Crystal, Symmetry, Case, Method, Remark, Result
sodium lanthanum titanate, #31, "neutral lithium at an interstitial site (Li_i), 40-atom cell", BEEF-vdW, -, calculated widest band gap in the vicinity of the Fermi level 2.328 eV; calculated E_gap (HOMO-LUMO) 0.000 eV
LuPt2Si2, #129, "scandium at the lutetium position (Sc_Lu), 1 in 8", N12, -, DOS within ~0.4 eV of EF 0.448 states/eV per atom
La2AgSi, #11, "neutral lanthanum-on-silver antisite (La_Ag), 32-atom cell, from the pure elements", HSE06, doubtful: it includes the strain energy of another functional's geometry, defect formation enthalpy ΔHf 0.77 eV
Fr3OI, #194, -, PBEsol, -, bulk modulus K 11 GPa